Simulation summary

amorphous Ga0.7Ti0.3O1N0.43 on monolayer MoS2 was studied in r2SCAN meta-GGA (remark: a learned potential made the glass; this method failed its lab check), where its insulator density equals 4.451 g/cm³ and its insulator's optical permittivity equals 4.398.
Within r2SCAN meta-GGA, O in place of As at the interface of NiAl(001) on GaAs(001) (1.56×10¹⁴ per cm²) (remark: an idealized interface; this method failed its lab check on Si and Ge) is found to have a segregation energy (from the interior of GaAs) of -2.03 eV and a shift of the electron barrier (doped less clean) of 0.08 eV.